formula	space group	case	method	remark	result
SrAl₂S₄	Cccm	(023) slab, top layer AlS, then S	r2SCAN	-	filled surface states above valence top 1.20 eV; empty surface states below conduction bottom 0.21 eV; tensile surface stress averaged over directions 0.4 N/m
Ba₃P₁₄	P2₁/c	(010) slab, top layer half a layer of Ba, then P	r2SCAN	-	filled surface states above valence top 0.15 eV; tensile surface stress averaged over directions -0.1 N/m
Tl2Zn(SO4)2·6H2O	P21/c	(001) surface, ending in H (out of OH2) over half a plane of H, OH (out of OH2), 2 O, H, Tl, O, SH, O, O, H, ZnO2, H, O, O, SH, O, Tl, H, 2 O, OH2, 2 H, OH2 and 2 O	r2SCAN	-	filled surface states above valence top 0.32 eV; tensile surface stress averaged over directions 0.2 N/m
NaNd₃GeS₇	P6₃	(112̄0) slab, top layer half a layer of Na₂Ge₂S₂, then 2 S	r2SCAN	4f levels left out	filled surface states above valence top 0.35 eV; tensile surface stress averaged over directions 1.3 N/m
HfVO4	C2/m	(001) surface, ending in O over O and HfV	r²SCAN+U	-	filled surface states above valence top 0.34 eV; tensile surface stress averaged over directions 0.9 N/m
CaLa2TiO6	P21/c	(111) surface, ending in O over O and 2 O	r2SCAN	-	filled surface states above valence top 0.26 eV; tensile surface stress averaged over directions 1.3 N/m
AlN	P4₂/mnm	(100) slab, top layer AlN, then AlN	r2SCAN	-	filled surface states above valence top 0.34 eV; empty surface states below conduction bottom 0.36 eV; tensile surface stress averaged over directions -2.6 N/m
C3H4KN7O	P21	(10-1) surface, ending in half a plane of H over CN2	r²SCAN+rVV10	-	filled surface states above valence top 0.27 eV; tensile surface stress averaged over directions 0.0 N/m